Computed values

crystal, space group, system, method, remark, formation energy per atom [eV/atom]
Bi3FeNi2S8, R-3m, -, PBE, doubtful, -0.2
vacancy-ordered double perovskite Cs2SnBr6, -, -, PBE+D3, doubtful: it includes the strain energy of another functional's geometry, -1.5
ThReB4, Cmmm, -, PBEsol, -, -0.6
ScAlO3, R32, -, SCAN, doubtful: it includes the strain energy of another functional's geometry, -3.6
RuIr, P-6m2, -, LDA, doubtful: it includes the strain energy of another functional's geometry, 0.0
Ge2ZrTiO8, P2/m, -, optB88-vdW, doubtful: it includes the strain energy of another functional's geometry, -2.6
B4N2AsP, P1, -, PET-OMAD-S (machine-learned potential), doubtful: it includes the strain energy of another functional's geometry, -0.3
Hf3SSe5, R3, "atomically thin sheet, 1L nanosheet", LDA, doubtful: it includes the strain energy of another functional's geometry, -1.3
Si5C2Ge3, Cm, -, LDA, doubtful: it includes the strain energy of another functional's geometry, 0.2
ZnSn2O5, Cmcm, -, PBE, -, -1.5
BaGa5, P6/mmm, -, PBEsol, -, -0.3
ThSi2-type BaGe2, I41/amd, -, r2SCAN, doubtful: it includes the strain energy of another functional's geometry, -0.6